{"formula": "a free-standing (010) film of 6 cation layers cut from polar orthorhombic (Pca21) ZrO2", "case": "polar axis c, with 1 × (3 O replaced by 2 N) on each face per 27 Å² cell", "xc": "PBEsol on r2SCAN+rVV10 geometries", "remark": "not checked against measurements; the bare film is only metastable", "formation energy from the clean slab per 2 N substituted for 3 O (NH3 consumed, H2O released, negative if exothermic) [eV]": 4.388}
{"formula": "a free-standing (010) film of 6 cation layers cut from polar orthorhombic (Pca21) HfO2", "case": "polar axis c, with 2 × (O replaced by 2 F) on each face per 26 Å² cell", "xc": "r2SCAN on r2SCAN+rVV10 geometries", "remark": "not checked against measurements; the bare film is only metastable; it may have no barrier to the lower form; only metastable", "total-energy change per oxygen atom of the bare film replaced by 2 F, with uptake of HF and release of H2O (exothermic if negative) [eV]": -2.690}
{"formula": "freestanding (101)-oriented tetragonal Hf0.5Zr0.5O2 (P42/nmc) thin film with a thickness of 5 cation layers", "case": "Miller indices referred to a 3.6 × 3.6 × 5.2 Å cell, alternating Hf and Zr planes, 1 O adsorbed as peroxide per 45 Å² cell on each surface", "xc": "r2SCAN on r2SCAN+rVV10 geometries", "remark": "not checked against measurements; the bare film is only metastable", "E_ads per O bound as peroxide (vs. bare film + O2, negative if favorable) [eV]": -0.046}